Calculations on the band of the scissor of NH2 bonded to Si (the higher in wavenumber of 2 such; one mode per cell) at the reacting site after the step Ru(chd)(CO)3 → Ru(chd)(CO)2* + CO (chd = 1,3-cyclohexadiene) on β-Si3N4(0001) with 6.0 NH2 and 6.0 NH per nm² (1.5 nm² cell) with rev-vdW-DF2 (remark: not checked against measurements; the product may have lower forms) yield an infrared intensity (per cell, field normal to the surface) of 18 km/mol. With hybrid DFT (HSE06), we obtain for interstitial hydrogen near the SiO2-on-Si0.5Ge0.5(001) interface, Si0.5Ge0.5 strained to Si (depth of 0.4 Å in amorphous SiO2 from interface 2, 1 Si neighbor(s) in charge state +1, 1 Si neighbor(s) in charge state -1) (remark: one site in one model; its rebonding leaves an atom further out short of a bond; this method missed its lab check) an isotropic Ge-73 hyperfine coupling of the atom with the most spin (charge state 0) of -96.2 MHz.